{"formula": "Y2ScN3", "sg": "Cmc21", "case": "Cd substituting for Sc, 25% Cd", "xc": "DFT-PBEsol", "remark": "doubtful", "total spin moment ms of the cell [μ_B]": 0.388, "largest on-site spin moment [μ_B]": 0.062}
{"formula": "Ag2CdSiS3Se", "sg": "No. 8", "xc": "MS0", "remark": "doubtful: it includes the strain energy of another functional's geometry", "E_form [eV atom⁻¹]": -0.42}
{"formula": "YScN2", "sg": "I41/amd", "case": "(110) surface, 6.6 Å film", "xc": "hybrid DFT (HSE06)", "electron affinity [eV]": 1.59}
{"formula": "Ga4Al3N7", "sg": "Cm", "xc": "DFT-PBEsol", "E_form [eV atom⁻¹]": -0.95}